First-principles data

Rh(111) (clean surface), surface Rh atom (bonded to 9 Rh, and to S of the adsorbate; 0.1 Å above the adsorbate-free surface's top heavy atom; one of 2 alike) beside intact adsorbed H2S, coverage 1.01 per nm² / r2SCAN ΔSCF on r2SCAN+rVV10 geometries (remark: at best metastable, as a reacted form is lower) / Rh 3d5/2 core-level binding energy (CLBE, Fermi-level reference, aligned to one measured peak): 307.07 eV / Rh 3d5/2 chemical shift referenced to the substrate's own Rh 3d5/2 line: -0.15 eV / initial-state part of BE(Rh 3d5/2) − BE(substrate Rh 3d5/2): -0.30 eV / Rh 3d5/2 XPS shift due to final-state effects, measured from the substrate's own peak: 0.15 eV